Calculated properties

Formula	Symmetry	System	Theory	Remark	Result	experiment
TiNbGeSi3(100) surface	C2, monoclinic	8.4 Å thick layer	r²SCAN	-	surface energy 1.87 J/m²	-
AlN	Fm-3m	(001) surface, 10.1 Å film	HSE06@PBE	-	computed band gap 4.45 eV	bulk AlN (2H, P63mc): band gap = 6.2 eV (direct)
MoTe2 (molybdenum ditelluride)	-	freestanding sheet	LDA	-	ionization potential 5.10 eV	-
Re2AlB2	Cmmm, orthorhombic	neutral B monovacancy, 25-atom host supercell, chemical potentials taken from the elemental phases	PET-MAD-S 1.6 (machine-learned potential)	-	defect formation energy -0.85 eV	-
Fe2PtCo	Pmmm	(110) surface, 8.5 Å film	PBE	-	work function 4.70 eV	-
WSi2	-	(001) film, about 12 Å thick, with Ge for the outermost Si	PBE	-	work function 4.44 eV	-
ZrTiCu2	P4/mmm	(110) surface, 8.9 Å film	PBE	-	work function 3.81 eV	-
MgSiO3	R3c	(11-20) surface, 9.8 Å film	PBE	-	electron affinity 3.12 eV	-
WMoS2Te2	Pm, monoclinic	freestanding sheet, 2L	PBE+D3(BJ)	-	work function 4.77 eV	-
ordered AlTe0.5Se0.5	-	freestanding sheet	PBE	doubtful	electron affinity 3.61 eV	-
TaSiAs	P4/nmm	(100) surface, 3.5 Å film	LDA	doubtful: it includes the strain energy of another functional's geometry	surface energy 1.85 J/m²	-
BaCa2F6	Immm, orthorhombic	-	HSE06@PBE	-	computed band gap 8.77 eV	-
InAl2As3(11-20) surface	P3m1, trigonal	4.1 Å thick layer	GLLB-SC	-	computed band gap 3.23 eV	-
ZrTaSe4	-	freestanding sheet	r²SCAN	-	computed band gap 0.00 eV	-
epsilon-gallium selenide	-	freestanding sheet, 4L	SevenNet-l3i5+D3(BJ) (machine-learned potential)	-	cleavage energy 0.32 J/m²	-
ordered LaAl1.5In0.5	Pmm2, orthorhombic	Ge substitutional on Al (next to 3 Al), substituted fraction x = 1/12	PBEsol	-	density of states within about 0.4 eV of the Fermi level 0.637 states/eV per atom	-
ScSe	-	(110) film, about 12 Å thick, with Te for the outermost Se	PBE	-	density of states within about 0.2 eV of the Fermi level 0.595 states/eV per atom	-
quartz (silica)	P3_221, trigonal	neutral Si monovacancy, O-rich limit, 27-atom supercell	r²SCAN	doubtful: it includes the strain energy of another functional's geometry	defect formation energy 7.62 eV	-
Rb2MnS2	Ibam, orthorhombic	-	PBEsol	-	largest spin moment on one atom 4.281 μB	-
PtPdGeSi	P21/m	-	PET-MAD-S 1.6 (machine-learned potential)	-	shear modulus (Hill average) 60.15 GPa; Young's modulus (Hill average) 157.8 GPa	-
rock-salt AgCl	Fm-3m	I substituting for Cl, 1 in 16	PBE	-	substitution energy 0.36 eV	-
TaNbW2SSe7	Pm, monoclinic	-	r2SCAN+D3(BJ)	-	mean distance from Nb to its 6 nearest neighbours 2.579 Å; mean distance from Ta to its 6 nearest neighbours 2.569 Å	-
NaMnF4	P21/c	(001) surface, 5.6 Å film	PBEsol+U	doubtful: it includes the strain energy of another functional's geometry	surface energy 0.37 J/m²	-
Cd2I3Cl	R-3m	sheet, 3 layers	PBE+D3(BJ)	-	cleavage energy 0.20 J/m²	-
CsKO	F-43m, cubic	-	PBE+D3(BJ)	-	computed band gap 2.06 eV	-
Pt2Ga3	P-3m1, trigonal	-	optB88-vdW	doubtful: it includes the strain energy of another functional's geometry	energy of formation -0.54 eV per atom	-
GaHg(001) surface	P2_13, cubic	11.4 Å thick layer	PBEsol	doubtful: it includes the strain energy of another functional's geometry	surface energy 0.23 J/m²	-
TaMo2ReS8	Pmm2, orthorhombic	-	PBE+D3(BJ)	-	lattice constant a 3.163 Å; lattice constant b 12.10 Å; lattice constant c 5.479 Å	-
CoNi3GeSi3	Pm, monoclinic	-	PBEsol	-	density 6.757 g/cm³; mean distance to the nearest neighbour 2.274 Å; lattice constant a 5.207 Å; lattice constant b 3.247 Å; lattice constant c 5.696 Å; β of the conventional cell 90.11 °	-
P (phosphorus)	-	substitutional Sb atom in a sheet, doped with 12.5% antimony, biaxially strained in-plane by +0.8%	HSE06	-	computed widest gap near the Fermi level 1.494 eV; computed gap between filled and empty levels 1.494 eV	-
zinc-blende Si0.5Ge0.5(110) surface	F-43m, cubic	15.9 Å thick hydrogen-passivated film	HSE06@PBE	-	computed smallest direct gap 1.556 eV	-
trigonal Se	P3221	Sb substituting for Se, under +1.6% of biaxial strain in the (0001) plane, 1 in 27	HSE06	-	largest spin moment on one atom 0.036 μB	-